When W3Mo [P4/mmm] is calculated with DFT-r2SCAN, the intraband plasma frequency is 7.45 eV, the Fermi velocity vF (rms) is 8.96 ×10⁵ m/s, the resistivity–mean free path product (ρλ) is 8.30 ×10⁻¹⁶ Ω m², the minimum unscreened plasma frequency is 7.43 eV, the largest principal plasma frequency is 7.48 eV and the resistivity–mean free path product along the best axis is 8.27 ×10⁻¹⁶ Ω m².

We ran r2SCAN shifted to the HSE06 gap on La2IrO6 [P2_1/c] and found that its calculated optical absorption onset relative to Eg is 0.16 eV, its threshold energy for direct absorption of 10 per micrometer is 2.25 eV, its α_direct at λ = 589 nm is 0.59 per μm and its ideal solar conversion efficiency of a 0.5 micron thick PV cell without phonon-assisted absorption is 18.8 %.

We ran r2SCAN with spin–orbit coupling on V3Cr [R-3m] and found that its anisotropy constant K is 0.24 MJ/m³ and its magnetic anisotropy energy (MAE) is 0.026 meV per magnetic atom.

When ZrPdAl2 [Pnma] is calculated with DFT-r2SCAN, the volume is 16.9 Å^3/atom.

When Zr6NiGe2 [P-62m] is calculated with DFT-r2SCAN, the Zr–Ni nearest-neighbor distance is 2.61 Å and the Zr–Ge nearest-neighbor distance is 2.88 Å.

We ran r2SCAN with spin–orbit coupling on C10H4O2S2 [P2_1/c] and found that its spin-orbit-induced spin splitting in the valence band is 0.00 meV, its k-linear spin-splitting coefficient of the valence band is 0.00 eV Å, its SOC-induced conduction-band spin splitting is 0.00 meV and its spin-splitting strength α in the conduction band is 0.00 eV Å.

We ran r2SCAN with spin–orbit coupling on PS2 [C2] and found that its spin-orbit-induced spin splitting in the valence band is 1 meV, its SOC-induced conduction-band spin splitting is 0.00 meV and its spin-splitting strength α in the conduction band is 0.06 eV Å.

When Pd2Au8Sn [C2/m] is calculated with DFT-r2SCAN, the Sn 5p orbital occupancy per atom is 2.8 and the tin 5p band centre (filled states only, Fermi level at zero) is -4.55 eV.

When HfZrSnC [P63mc] is calculated with DFT-r2SCAN, the R(450 nm) is 49 %, the R(550 nm) is 47 %, the R(633 nm) is 47 % and the R(650 nm) is 48 %.

When Cs2VI2Cl4 [Immm] is calculated with r2SCAN+U+rVV10, the Cl 3p orbital occupancy per atom is 5.5 and the barycentre of the filled part of the Cl 3p band referenced to the valence band edge Ev is -2.68 eV.

We ran DFT-r2SCAN on MgAg3Al2 [P6_3/mmc] and found that its width of the photon-energy range with hyperbolic dispersion is 0.00 eV and its absorptive part ε2 of the interband dielectric function averaged from 800 to 2500 nm is 47.

When Ca2Rh3PdSn4 [P-4m2] is calculated with DFT-r2SCAN, the C_abs/V of a small sphere in water (400–700 nm) is 31 μm²/μm³ and the C_abs/V of a small sphere in water (700–1350 nm) is 5.5 μm²/μm³.

We ran DFT-r2SCAN on BaRhPt2Ga4 [R-3m] and found that its maximum ρλ over the transport axes is 34.6 ×10⁻¹⁶ Ω m².

We ran DFT-r2SCAN on Sr2CuNiN2 [Pmmm] and found that its C_abs/V of a small sphere in water (400–700 nm) is 15 μm²/μm³ and its C_abs/V of a small sphere in water (700–1350 nm) is 11 μm²/μm³.

We ran r2SCAN+U on Ac3NiGa2O9 [P-3m1] and found that its zz component of the Ni electric-field-gradient tensor in its principal axis system is 0.13 ×10²¹ V/m², its quadrupole asymmetry parameter for nickel is 0.00, its Ni quadrupolar coupling magnitude is 0.490 MHz, its highest Ni NQR frequency is 0.245 MHz, its zz component of the Ga electric-field-gradient tensor in its principal axis system is -0.42 ×10²¹ V/m² and its quadrupole asymmetry parameter for gallium is 0.00.

When C13H11N3O3S [C2] is calculated with DFT-HSE06, the calculated minimum direct band gap is 2.49 eV and the calculated Eg^SOC is 2.48 eV.

We ran DFT-r2SCAN on ScCd7 [Cmcm] and found that its Sc 3d orbital occupancy per atom is 2.4, its scandium 3d band centre (filled states only, Fermi level at zero) is -1.27 eV, its Cd 4d orbital occupancy per atom is 10 and its cadmium 4d band centre (filled states only, Fermi level at zero) is -9.27 eV.

When C9H9ClO3 [P2_1] is calculated with DFT-HSE06, the calculated band-gap energy is 4.30 eV.

We ran DFT-r2SCAN on RbLiMoO4 (lithium rubidium molybdate) [Cc] and found that its calculated minimum direct band gap is 5.04 eV.

We ran DFT-r2SCAN on α-Na2MgPb and found that its C_abs/V of a small sphere in water (400–700 nm) is 15 μm²/μm³ and its C_abs/V of a small sphere in water (700–1350 nm) is 2.5 μm²/μm³.

We ran DFT-r2SCAN on MoPt3 [P4/mmm] and found that its calculated Eg^SOC is 0.00 eV.

When CuMoF6 [P-1] is calculated with DFT-HSE06, the calculated band-gap energy is 2.18 eV.

We ran DFT-r2SCAN on YPdCu2Ga4 [R-3m] and found that its formation energy from the elements is -0.42 eV/atom.

When the 193Ir Mössbauer spectrum of VRhIr2 [Amm2] is calculated with DFT-r2SCAN, the site-averaged isomer shift δIS (rel. to Ir metal) is 0.88 mm/s.

When Ca2InSbN [P4/mmm] is calculated with DFT-r2SCAN, the bare conduction-electron plasma energy Ep is 3.57 eV, the unscreened plasma energy (minimum over polarisation directions) is 2.68 eV, the lowest bulk plasmon energy is 1.32 eV, the interband threshold energy Eib is 1.27 eV, the transparency window width above the plasmon energy is 0.00 eV and the fraction of incident sunlight absorbed by an opaque specimen is 54 %.

We ran DFT-r2SCAN on SrCuSi2 [Pnma] and found that its mean Sr Bader volume is 18.3 Å^3, its mean Cu Bader volume is 16.4 Å^3 and its mean Si Bader volume is 21.8 Å^3.

When YHfRu2 [P4/mmm] is calculated with DFT-r2SCAN, the volume is 18.1 Å^3/atom.

When C18H38Cl4CrO4Zn2 [P-1] is calculated with r2SCAN+rVV10, the compression modulus is 12 GPa.

When C4H12O14P2Zn [P-1] is calculated with r2SCAN+rVV10, the hydrostatic pressure coefficient of the energy gap is -110 meV/GPa, the calculated band gap volume deformation potential is 3.02 eV, the calculated change in the smallest direct energy gap per unit volumetric strain is 3.63 eV and the hydrostatic bulk modulus is 27.6 GPa.

We ran r2SCAN+rVV10 shifted to the HSE06 gap on Na2AcScTe4 [P2/m] and found that its n(589 nm, E ⊥ ab) is 2.82, its refractive index for 589 nm light polarised parallel to the b-axis is 3.20 and its a-axis refractive index at 589 nm is 3.22.

We ran r2SCAN+rVV10 on Fr3Ca2I2Cl5 [I4/mmm] and found that its volume is 36.8 Å^3/atom.

When In5Bi6 [Immm] is calculated with r2SCAN+rVV10, the DOS at the Fermi level is 0.47 per eV per atom.